Computed values

MnHf (Pm-3m) | DFT (r2SCAN) | shear elastic modulus 18 GPa | Young's modulus 50 GPa
CsFe12Si16O48 (P2) | r²SCAN+U+rVV10 | shear elastic modulus 31 GPa | Young's modulus 78 GPa
Zr6MnRu3Ga2O2 (Imm2) | DFT (r2SCAN) | shear elastic modulus 90 GPa | Young's modulus 230 GPa
NbLi8Se6 (R-3) | DFT (r2SCAN) | shear elastic modulus 24 GPa | Young's modulus 60 GPa
TlH3Br4 (R-3c) | r²SCAN+rVV10 | shear elastic modulus 6 GPa | Young's modulus 16 GPa
SnCo10Fe7Ge2 (I4/mmm) | DFT (r2SCAN) | shear elastic modulus 102 GPa | Young's modulus 261 GPa
CuNiFe2 (P4/mmm) | DFT (r2SCAN) | shear elastic modulus 78 GPa | Young's modulus 205 GPa
Rh2Si (Fm-3m) | DFT (PBEsol) | shear elastic modulus 51 GPa | Young's modulus 144 GPa
LiCrB2O6H (Cc) | r²SCAN+U | shear elastic modulus 90 GPa | Young's modulus 220 GPa
tetrataenite (NiFe) | DFT (r2SCAN) | shear elastic modulus 83 GPa | Young's modulus 219 GPa
ZnCr3 (Pm-3n) | DFT (r2SCAN) | shear elastic modulus 70 GPa | Young's modulus 168 GPa
Rh2V (Immm) | DFT (r2SCAN) | shear elastic modulus 86 GPa | Young's modulus 232 GPa
V2MnMg5O8 (I212121) | r²SCAN+U | shear elastic modulus 116 GPa | Young's modulus 284 GPa
Al6Cu5LiTe12 (C2) | DFT (r2SCAN) | shear elastic modulus 25 GPa | Young's modulus 64 GPa
BeCo2 (I4/mmm) | DFT (r2SCAN) | shear elastic modulus 106 GPa | Young's modulus 269 GPa
AgTh4As3 (Pm-3m) | r²SCAN+rVV10 | shear elastic modulus 47 GPa | Young's modulus 122 GPa